CuSnO3 (R32, no. 155); DFT-PBEsol; ρ_calc 6.800 g/cm3; average nearest-neighbor distance ⟨dNN⟩ 2.029 angstrom; a-axis length 5.227 angstrom; c-axis length 14.26 angstrom; mean bond length between the Cu site and its 6 nearest neighbours 2.113 angstrom
ZnSnCd2O4 (I4mm, no. 107); rev-vdW-DF2; ρ_calc 6.340 g/cm3; average nearest-neighbor distance ⟨dNN⟩ 2.195 angstrom; a-axis length 4.110 angstrom; c-axis length 14.67 angstrom; mean bond length between the Cd site and its 4 nearest neighbours 2.235 angstrom